Calculated properties

We ran r2SCAN+SOC on ZrCuTlSe2S in #63 and found that its valence-band spin splitting is 0.00 meV, its valence-band spin-splitting coefficient α is 0.00 eV Å, its conduction-band spin splitting is 0.00 meV and its coefficient α of the linear-in-k spin splitting in the conduction band is 0.00 eV Å.

When C14H9ClN2O2 in #4 is calculated with r2SCAN+SOC, the valence-band spin splitting is 0.00 meV and the conduction-band spin splitting is 0.00 meV.